Calculated properties

With DD-r2SCAN, we obtain for an aluminum atom occupying a gallium lattice site complexed with an oxygen monovacancy in monoclinic gallium oxide (CN(O site) = 3 Ga at 1.91 Å on average, CN(Ga site) = 6 O at 2.00 Å on average, total moment 0 μ_B in the +2 charge state and 1 μ_B in the +1 charge state, using the metastable structure of the +2 charge state) (remark: one charge is never the lowest (negative U); the pair isn't bound at some charges; such values missed their lab check) an E_rel (q = +2, from the q = +1 geometry) of 1.94 eV. With PW6B95-D3(BJ)//ωB97X-D3(BJ), we obtain for the gas-phase oxidative addition Ru(Me-amd)2(CO) + SiH2Cl2 → Ru(Me-amd)2(SiH2Cl)Cl(CO) (Me-amd: N,N'-dimethylacetamidinate) (remark: the same calculation in ωB97M-V missed its lab check on activation energies) an activation enthalpy at 298 K relative to the separated reactants on the singlet surface of -14.0 kJ mol⁻¹. Calculations on a Ga atom (bonded to 4 O; 3.67 Å from the defect) at an O vacancy (charge +2; the missing O was bonded to 3 In and 1 Ga; nearest metals In at 2.1 Å, Ga at 2.4 Å, In at 2.5 Å, In at 2.7 Å and Ga at 3.3 Å) in amorphous In-Ga oxide (In:Ga = 3:1) with DFT-r2SCAN (remark: such values missed their lab check; a learned potential made the glass) yield a ⁷¹Ga QCC (C_Q) of -23.6 MHz and a η (EFG) of 0.88. With HISS, we obtain for interstitial H near the interface of SiO2 on relaxed Si0.25Ge0.75(001) (depth 1.8 Å in Si0.25Ge0.75 from interface 2, 1 Ge + 1 Si neighbours for q = +1, 1 Si for q = -1) (remark: one site in one model; shallow levels aren't counted) a stable charge state at the VBM of Si0.25Ge0.75 of 1 e and a stable charge q at the Si0.25Ge0.75 conduction-band edge Fermi level position of -1 e. Calculations on the surface step CH2CCH* + O* → CHCCH* + OH* on the (100) face of iridium with r2SCAN+rVV10//rev-vdW-DF2 (remark: the same calculation in rev-vdW-DF2 missed its lab check) yield an E_a relative to separately adsorbed reactants of 0.98 eV. With B3LYP-D4/C-PCM with no outer waters, we obtain for [PtCl(OH)2(H2O)]⁻ in aqueous solution (singlet with a square-planar ligand arrangement) a bond length d(Pt-Cl) of 2.358 Å, a shortest platinum–hydroxide bond length of 1.992 Å, a maximum Pt–O bond length to a hydroxide ligand of 2.026 Å and a Pt–OH2 bond length of 2.122 Å. Calculations on an O atom (bonded to 1 Ga and 3 Zn; 3.66 Å from the defect) at an O vacancy holding one H (charge -1; as H on metal; the missing O was bonded to 2 Ga and 2 Zn; nearest metals Ga at 1.8 Å, Zn at 2.1 Å, Zn at 2.1 Å, Ga at 2.4 Å and Ga at 3.3 Å) in amorphous gallium zinc oxide with an atomic Ga:Zn ratio of 2:1 with DFT-r2SCAN (remark: not checked against measurements; a learned potential made the glass; metals trap two of the electrons; includes a lasting rearrangement of the glass; without the cell's charged background, about 0.2 eV higher per unit of positive charge; with the core hole its sign may differ) yield an initial-state O 1s core-level shift (CLS) from the mean O binding energy in the defect-free film of 0.05 eV and an O 1s binding energy shift in the initial-state approximation, relative to the same atom without the defect of 0.33 eV. Calculations on oxygen vacancy (V_O) in the vicinity of the HfO2/Si(001) interface (2.7 Å into the amorphous HfO2 from interface 1, the upper (001) face of Si against HfO2, total charge 0, reaction: the O vacancy + H2 → 2 H on its cations) with r2SCAN+rVV10 (remark: one path at one site in one model; the H2 is bound to the site; not checked against measurements) yield an energy of the reaction-path end point relative to the neutral site and H2 at infinite separation of -1.60 eV.